PBEsol on HSE06 geometries predicts that C on O's site next to Hf on Zr's site in monoclinic ZrO2 (P21/c) (charge +1, spin 1/2, on the O site with 3 Zr at a mean 2.09 Å, about C1 symmetry, nucleus: Zr with 7 O at 2.04 to 2.29 Å, 3.15 Å from the atom with the most spin) (remark: the isotropic part is numerically unsure by about 3 MHz; the isotropic part lacks core polarization) has a ⁹¹Zr isotropic hyperfine coupling constant of -18.3 MHz.